Crystal; Symmetry; System; Method; Remark; Result
Mg₂Zn₂S₃Se; #123; -; AM05; -; formation energy -0.88 eV atom⁻¹
wolframite-type FeVO4; P2/c; (001) surface, 7.1 Å film; GGA-PBEsol; not the ground state; IP 5.97 eV
BaScSi; P4/nmm; (100) surface, 11.9 Å film; r²SCAN; -; "nearest-neighbor distance averaged over all atoms 2.957 angstrom; film thickness t from the outermost nuclear positions 10.41 angstrom; shortest interatomic distance 2.687 angstrom"
Mg₂IrZn₂; #15; indium substituting for zinc, 1 in 12; DFT-LDA; doubtful: it includes the strain energy of another functional's geometry; ΔE_sub 0.37 eV
NiSiP₂; #156; antimony substituting for silicon, 1 in 9; r²SCAN; -; ΔE_sub 1.39 eV
Hf₂TaNbC₄; #166; neutral native carbon interstitial, 32-atom cell; BEEF-vdW; -; density of states within about 0.4 eV of the Fermi energy 0.271 states/eV per atom
LaPO₄ (lanthanum orthophosphate); #180; neutral native oxygen interstitial, 36-atom cell, from the pure elements; DFT-LDA; doubtful: it includes the strain energy of another functional's geometry; formation enthalpy 1.43 eV
SrPtCuAs₂; #129; neutral native copper interstitial, 30-atom cell; r²SCAN; -; maximum change in position of a host atom 0.420 angstrom
YBiC₃N₆; #161; -; GGA-PBEsol; -; "hole eff. mass (directional harmonic avg.) 1.860 m₀; ΔE_mix vs. R-3c Y₂C₃N₆ and R-3c Bi₂C₃N₆ -2.744 meV atom⁻¹"
LaRuZn; -; (10-10)-oriented film, about 12 Å thick (on the ordered crystal's own axes); r²SCAN; -; work function 2.77 eV
HgZnSe2; I-42d; (110) surface, 6.3 Å film; HSE; -; IP 6.06 eV
(11-20)-oriented Ga₃BN₂P₂ surface; #156; 5.0 Å film; HSE; -; electron affinity χ 3.97 eV